{"compound": "Hf3Ti4TaN8", "space_group": "R-3m", "method": "r2SCAN", "states at the Fermi level [per eV per atom]": 0.39}
{"compound": "Sr2ZrNbO6", "space_group": "P4/mmm", "method": "r2SCAN", "shear modulus [GPa]": 90.7, "Young's modulus [GPa]": 232, "Poisson ratio": 0.28, "density [g/cm³]": 5.50, "hydrostatic bulk modulus [GPa]": 175, "universal anisotropy index": 0.49}
{"compound": "Fr2BiF6", "space_group": "P-3m1", "method": "r2SCAN", "field gradient Vzz (Fr) [×10²¹ V/m²]": -2.65, "field gradient's asymmetry (Fr)": 0.00, "field gradient Vzz (Bi) [×10²¹ V/m²]": 9.02, "field gradient's asymmetry (Bi)": 0.00, "quadrupole coupling size (Bi) [MHz]": 92.1, "highest NQR line (Bi) [MHz]": 15.3}
{"compound": "Tm4Zn5Ge6", "space_group": "Cmc2_1", "method": "r2SCAN", "electrons per atom (filled shells, Ge 4p)": 3.5, "band centre from the Fermi level (filled shells, Ge 4p) [eV]": -3.23}
{"compound": "C6H4Ag2N2O5", "space_group": "P2_1/c", "method": "r²SCAN+SOC", "valence spin splitting [meV]": 0.00, "valence spin splitting coefficient α [eV Å]": 0.00, "conduction spin splitting [meV]": 0.00, "conduction spin splitting coefficient α [eV Å]": 0.00}
{"compound": "K2LaPaTe4", "space_group": "P2/m", "method": "r²SCAN+rVV10", "states at Fermi level with spin-orbit coupling [per eV per atom]": 0.33}
{"compound": "K2BaThS4", "space_group": "P2/m", "method": "r²SCAN+rVV10", "electron mass (along b) [m_e]": 0.57, "electron mass (along [101]) [m_e]": 0.65, "electron mass (along [10−1]) [m_e]": 2.3}
{"compound": "Y6Bi3SbAs2", "space_group": "C2/m", "method": "HSE06", "theoretical band gap with spin-orbit coupling [eV]": 0.00}
{"compound": "Fe(SeO4)F", "space_group": "P-1", "method": "r²SCAN+U", "field gradient Vzz (Se) [×10²¹ V/m²]": -1.87, "field gradient's asymmetry (Se)": 0.63, "field gradient Vzz (F) [×10²¹ V/m²]": 11.3, "field gradient's asymmetry (F)": 0.23}
{"compound": "CsSn3Cl8", "space_group": "Cm", "method": "r²SCAN+rVV10", "states at Fermi level with spin-orbit coupling [per eV per atom]": 0.15}
{"compound": "PbSeO4", "space_group": "I41/a", "method": "r2SCAN", "electron mass (in the ab plane) [m_e]": 0.57, "electron mass (along c) [m_e]": 0.56}
{"compound": "WRu5Si4", "space_group": "P4/mmm", "method": "r2SCAN", "plasma frequency [eV]": 5.31, "rms Fermi velocity [×10⁵ m/s]": 7.30, "resistivity times mean free path [×10⁻¹⁶ Ω m²]": 13.6, "lowest plasma frequency [eV]": 3.51, "highest plasma frequency [eV]": 6.01, "resistivity times mean free path along best axis [×10⁻¹⁶ Ω m²]": 10.6}
{"compound": "PtIn3", "space_group": "Cmcm", "method": "r2SCAN", "plasma frequency [eV]": 5.22, "rms Fermi velocity [×10⁵ m/s]": 9.67, "resistivity times mean free path [×10⁻¹⁶ Ω m²]": 18.0, "lowest plasma frequency [eV]": 4.79, "highest plasma frequency [eV]": 5.89, "resistivity times mean free path along best axis [×10⁻¹⁶ Ω m²]": 14.3}
{"compound": "MnV5O12", "space_group": "C2", "method": "r²SCAN+U", "electron density of states mass [m_e]": 4.2, "effective density of conduction states at 300 K [per cm³]": 2.2e+20, "distance to the next conduction band of its spin [eV]": 0.00, "distance to the conduction bottom of the other spin [eV]": 0.32, "hole mass [m_e]": 2.5, "hole density of states mass [m_e]": 1.9}
{"compound": "CaMgSnAs2", "space_group": "Cmc2_1", "method": "r²SCAN+rVV10", "theoretical band gap [eV]": 1.07}
{"compound": "CaLaRh4Ge4", "space_group": "P4/mmm", "method": "r2SCAN", "quadrupole coupling size (La) [MHz]": 39.4, "highest NQR line (La) [MHz]": 8.45, "field gradient Vzz (Rh) [×10²¹ V/m²]": -1.69, "field gradient's asymmetry (Rh)": 0.35}